DFT results

orthorhombic MgCd3S2Te2 in Fmm2 by r2SCAN → volume 29 Å³ per atom
AlVGe in P4/nmm by SevenNet-l3i5 (machine-learned potential) → volume 16 Å³ per atom